DFT results

Crystal	Symmetry	Case	experimental value	Functional	Remark	Result
thenardite (Na2SO4)	Fddd	-	formation enthalpy = -1384.5 kJ/mol (298 K)	PBE	-	energy of formation -1.77 eV per atom
GeSi3	P2/m	P substituting for Si (next to 1 Ge and 3 Si), 1 in 24	-	r2SCAN	-	substitution energy 0.35 eV
(11-20)-oriented rhombohedral AlInS3 surface	R3c	9.4 Å film	-	PBEsol	-	electron affinity 4.82 eV
ZnO	-	(10-10) slab, about 14 Å thick, with Ni for the outermost Zn	-	r2SCAN	-	net moment 0.20 μB per atom
TiO	P-62m	(10-10) surface, 11.4 Å film	-	PET-OMat-S (machine-learned potential)	-	surface energy 1.53 J/m²
1T-HfSe2	P-3m1	substitutional Bi on the Se site, 1 in 18	-	r2SCAN+rVV10	doubtful: it includes the strain energy of another functional's geometry	substitution energy 3.21 eV
rhombohedral PbCdSTe	R3m	-	-	mBJ	-	calculated widest gap near the Fermi level 0.908 eV; calculated gap between filled and empty levels 0.908 eV
AlN	-	substitutional Si on the Al site in a sheet, 1 in 16	-	LDA	-	substitution energy 1.43 eV
(11-20)-oriented hexagonal Al2CO surface	P-6m2	8.7 Å film	-	r2SCAN	-	electron affinity 2.63 eV
tetragonal Zr2CO	P4/mmm	neutral O self-interstitial, 32-atom cell	-	vdW-DF2	-	density of states within about 0.4 eV of the Fermi level 0.326 states/eV per atom
(111)-oriented cubic Mo surface	Im-3m	5.4 Å film	work function = 4.55 eV (bcc, single crystal, (111) face)	BLYP	-	work function 3.27 eV
WHfO4	Pmn21	(100) surface, 6.1 Å film	-	PBE	-	surface energy 0.88 J/m²
tetragonal ZrHfGe2O8	I-4	neutral O vacancy (site 2 of 2), 24-atom cell, from the pure elements	-	SevenNet-0 (machine-learned potential)	-	defect formation energy 3.98 eV
rhombohedral Ti4C3N	R-3m	-	-	MACE-MPA-0 (machine-learned potential)	-	energy of formation -1.12 eV per atom
Ga3AlSb4	Cm	(010) surface, 6.5 Å film	-	PBEsol	-	mean distance to the nearest neighbour 2.651 Å; distance between the film's outermost nuclei 4.889 Å; shortest distance between two atoms 2.635 Å
orthorhombic Ga2InSb3	Imm2	-	-	PBE	without LO-TO splitting	top optical phonon 203 cm⁻¹